{"formula": "monoclinic Ge₃SSeTe(010) slab", "sg": "Cm", "case": "d_slab = 5.9 Å", "xc": "HSE06@PBE", "calculated minimum direct energy gap [eV]": 1.132}
{"formula": "GeSb₂Se₂Te₂", "case": "neutral Sb-on-Ge antisite defect in a sheet, supercell size: 28 atoms, reference: pure elements", "xc": "PET-OMAD-S (machine-learned potential)", "formation energy E_f [eV]": 0.09}
{"formula": "rhombohedral BiSeTeTl(112̄0) slab", "sg": "R3m", "case": "d_slab = 6.5 Å", "xc": "PBEsol", "avg. NN distance r_NN [Å]": 2.835, "slab thickness d between the centres of the outermost atoms [Å]": 4.494, "separation of the closest pair of atoms [Å]": 2.778}
{"formula": "monoclinic MoS₃TeW", "sg": "Pm", "xc": "PET-OMat-S+D3(BJ) (machine-learned potential)", "bulk modulus B [GPa]": 56}
{"formula": "orthorhombic VW", "sg": "Cmmm", "xc": "LDA", "remark": "doubtful", "density of states within about 0.4 eV of the Fermi energy [states/eV per atom]": 0.868}
{"formula": "monoclinic ordered Ge₀.₇Si₀.₃", "sg": "Cm", "case": "neutral native Ge interstitial, 30-atom simulation cell, Si-rich chemical potentials", "xc": "PBE", "remark": "doubtful: it includes the strain energy of another functional's geometry", "formation energy E_f [eV]": 3.49}
{"formula": "rhombohedral distrontium nitride(112̄0) slab", "sg": "R3̄m", "case": "d_slab = 7.6 Å", "xc": "LDA", "remark": "doubtful: it includes the strain energy of another functional's geometry", "specific surface energy [J/m²]": 0.63}
{"formula": "half-Heusler titanium cobalt antimonide(110) slab", "sg": "F4̄3m", "case": "d_slab = 8.3 Å", "xc": "r²SCAN", "avg. NN distance r_NN [Å]": 2.404, "slab thickness d between the centres of the outermost atoms [Å]": 6.649, "separation of the closest pair of atoms [Å]": 2.251}